Calculated properties

| crystal | symmetry | functional | cell volume per atom [Å3/atom] |
|---|---|---|---|
| Lu2CCl2 | R-3m | r²SCAN+D4 | 20 |